Simulation summary

r²SCAN+U gives the barium samarium manganese oxide Ba5Sm8Mn4O21 in I4/m, no. 87 a mean Ba on-site force constant of 83 N/m, a mean Sm on-site force constant of 243 N/m, a mean Mn on-site force constant of 184 N/m and a mean O on-site force constant of 130 N/m.

r2SCAN gives the strontium zinc platinum oxide Sr2ZnPtO6 in R-3, no. 148 a mean Sr on-site force constant of 89 N/m, a mean Zn on-site force constant of 126 N/m, a mean Pt on-site force constant of 692 N/m and a mean O on-site force constant of 156 N/m.

r²SCAN+rVV10 gives BiSbTe3 in P2/m a mean Bi on-site force constant of 72 N/m, a mean Sb on-site force constant of 66 N/m and a mean Te on-site force constant of 66 N/m.

r²SCAN+rVV10 gives the lead bismuth sulfide Pb3Bi2S6 in C2/m, no. 12 a mean Pb on-site force constant of 58 N/m, a mean Bi on-site force constant of 94 N/m and a mean S on-site force constant of 70 N/m.

r2SCAN gives the strontium iridium germanide SrIrGe3 in I4mm, no. 107 a mean Sr on-site force constant of 76 N/m, a mean Ir on-site force constant of 217 N/m and a mean Ge on-site force constant of 113 N/m.

r2SCAN gives Cu3MnSe2S2 in C2, no. 5 a mean Cu on-site force constant of 86 N/m, a mean Mn on-site force constant of 145 N/m, a mean Se on-site force constant of 117 N/m and a mean S on-site force constant of 132 N/m.

r²SCAN+U predicts that CsCr(CO3)2 in R-3, no. 148 has a mean Cs on-site force constant of 38 N/m, a mean Cr on-site force constant of 363 N/m, a mean C on-site force constant of 872 N/m and a mean O on-site force constant of 406 N/m.

r²SCAN+rVV10 predicts that tetragonal CsAuBr3 perovskite in I4/mmm, no. 139 has a mean Cs on-site force constant of 16 N/m, a mean Au on-site force constant of 164 N/m and a mean Br on-site force constant of 65 N/m.